DFT results

We ran r²SCAN on MgSeO3·2H2O (space group P21/c) and found that its rms displacement of Se along the a axis at 298 K is 0.082 Å, its rms vibrational amplitude of Se in the b direction at 298 K is 0.088 Å, its r.m.s. amplitude of thermal vibration of Se along the c-axis at T = 298 K is 0.084 Å, its rms displacement of O along the a axis at 298 K is 0.105 Å, its rms vibrational amplitude of O in the b direction at 298 K is 0.110 Å and its r.m.s. amplitude of thermal vibration of O along the c-axis at T = 298 K is 0.113 Å.

We ran r2SCAN+rVV10 on lizardite-2H1 (Mg3Si2O5(OH)4) and found that its r.m.s. amplitude of thermal vibration of O along the c-axis at T = 298 K is 0.085 Å and its O RMS displacement ⊥ c at 298 K is 0.086 Å.

When AlSiP3 (space group Pnma) is calculated with r²SCAN, the rms displacement of P along the a axis at 298 K is 0.071 Å, the rms vibrational amplitude of P in the b direction at 298 K is 0.073 Å and the r.m.s. amplitude of thermal vibration of P along the c-axis at T = 298 K is 0.073 Å.

We ran r2SCAN+U on NiCoGeO4 (space group Imma) and found that its rms displacement of Ge along the a axis at 298 K is 0.056 Å, its rms vibrational amplitude of Ge in the b direction at 298 K is 0.056 Å, its r.m.s. amplitude of thermal vibration of Ge along the c-axis at T = 298 K is 0.057 Å, its rms displacement of O along the a axis at 298 K is 0.070 Å, its rms vibrational amplitude of O in the b direction at 298 K is 0.070 Å and its r.m.s. amplitude of thermal vibration of O along the c-axis at T = 298 K is 0.070 Å.